Simulation summary

Within Buckingham (force field), the (1 1 0) facet of anatase (titanium dioxide) (9.3 Å film) is found to have a surface energy of 2.20 J/m2. Experimentally, TiO2 (anatase, I41/amd) has a mean surface energy of 0.74 J/m² (anhydrous surface). Within PBE, the (0 1 0) facet of ZrTi$_{5}$N$_{6}$ in C2/m (4.6 Å film) is found to have a surface energy of 2.83 J/m2. The (10-10) facet of W$_{2}$AlN in P6$_{3}$/mmc (4.9 Å film) was studied in PET-MAD-S 1.6 (machine-learned potential), where its surface energy equals 2.20 J/m2. The (1 0 0) facet of Fe$_{5}$Ni$_{2}$ in C2/m (4.1 Å film) was studied in PBEsol, where its surface energy equals 2.62 J/m2. The (11-20) surface of CuInSe2 in P3m1 (6.1 Å film) was studied in PBE+D3(BJ) (remark: doubtful: it includes the strain energy of another functional's geometry), where its surface energy equals 0.48 J/m2. The (1 0 0) facet of LaCuOSe (lanthanum copper oxyselenide) in P4/nmm (8.0 Å film) was studied in PBEsol, where its surface energy equals 0.79 J/m2. The (111) surface of L12 AuPd3 in Pm-3m (6.8 Å film) was studied in PBE (remark: doubtful: it includes the strain energy of another functional's geometry), where its surface energy equals 1.16 J/m2. The (0 1 0) facet of Ge$_{2}$Sc$_{2}$SeTe$_{4}$ in Cm (11.5 Å film) was studied in PBEsol, where its surface energy equals 0.23 J/m2. The (1 1 0) facet of RhNiAl$_{2}$ in P4/mmm (8.4 Å film) was studied in PBEsol (remark: doubtful: it includes the strain energy of another functional's geometry), where its surface energy equals 1.88 J/m2. The (110) surface of MgLaAuAl in F-43m (12.7 Å film) was studied in PBE, where its surface energy equals 0.79 J/m2. Within PBE, the (10-10) surface of TaC in P63mc (14.7 Å film) (remark: doubtful: it includes the strain energy of another functional's geometry) is found to have a surface energy of 2.14 J/m2. Measurements on TaC (phase not stated) find a mean surface energy of 1.29 J/m² (1373 K). Within LDA, the (0 1 0) facet of MnP-type nickel germanide (6.9 Å film) is found to have a surface energy of 1.87 J/m2. The (0 0 1) facet of CrB-type ZrNi (4.0 Å film) was studied in r2SCAN (remark: doubtful: it includes the strain energy of another functional's geometry), where its surface energy equals 1.96 J/m2. Within LDA, the (1 0 0) facet of CaZnBiF in P4/nmm (6.3 Å film) is found to have a surface energy of 0.62 J/m2. Within r2SCAN+rVV10, the (001) surface of rock-salt ThN in Fm-3m (7.7 Å film) (remark: doubtful: it includes the strain energy of another functional's geometry) is found to have a surface energy of 1.53 J/m2. Within SevenNet-l3i5 (machine-learned potential), the (0001) facet of low quartz (silica) (9.2 Å film) is found to have a surface energy of 2.19 J/m2. When SiO2 (quartz, P3121) is measured, the mean surface energy is 0.78 J/m² (powder). The (1 1 0) facet of rock-salt yttrium nitride in Fm-3m (5.1 Å film) was studied in PBE (remark: doubtful: it includes the strain energy of another functional's geometry), where its surface energy equals 2.50 J/m2. Within LDA, the (11-20) facet of CdHg$_{2}$S$_{3}$ in P3m1 (6.3 Å film) (remark: doubtful: it includes the strain energy of another functional's geometry) is found to have a surface energy of 0.49 J/m2. The (0 1 0) facet of NbIrSi in Pnma (7.6 Å film) was studied in PW91 (remark: doubtful: it includes the strain energy of another functional's geometry), where its surface energy equals 2.73 J/m2. Within PBEsol, the (11-20) facet of InGaAsSb in P3m1 (4.3 Å film) is found to have a surface energy of 0.43 J/m2. Within MACE-MPA-0 (machine-learned potential), the (11-20) facet of HgMg$_{3}$S$_{2}$Se$_{2}$ in P3m1 (8.3 Å film) is found to have a surface energy of 0.36 J/m2. The (11-20) surface of In2Bi in P63/mmc (11.0 Å film) was studied in PET-OMat-S (machine-learned potential), where its surface energy equals 0.30 J/m2. The (1 0 0) facet of PtCu$_{3}$ in P2/m (8.4 Å film) was studied in EAM (force field), where its surface energy equals 2.30 J/m2. Within PET-OMAD-S (machine-learned potential), the (11-20) surface of In2AlAsSb2 in P3m1 (9.0 Å film) is found to have a surface energy of 0.39 J/m2.